First-principles data

Q: What does hybrid DFT (HSE06) give for O_i near the SiO2/GaN interfaces (polar faces of GaN) (0.2 Å into the GaN from interface 1, the Ga face, (0001), of GaN against SiO2, bonded to 2 Ga + 1 N at charge +2, bonded to 3 Ga at charge -2) (remark: one site in one model; this method missed its lab check)?
A: The A_iso(14N) of the atom with the highest spin population, q = +2 is 21.5 MHz.

Q: What does hybrid DFT (HSE06) give for V_Al near the SiO2/Al0.25Ga0.75N interface on the polar faces of Al0.25Ga0.75N (5.9 Å into the Al0.25Ga0.75N from interface 1, the metal face, (0001), of Al0.25Ga0.75N against SiO2, site bonded to 4 N) (remark: one site in one model; the defect moves or rebonds away from this site; this method missed its lab check)?
A: The A_iso(14N) of the atom with the highest spin population, q = +2 is 51.9 MHz.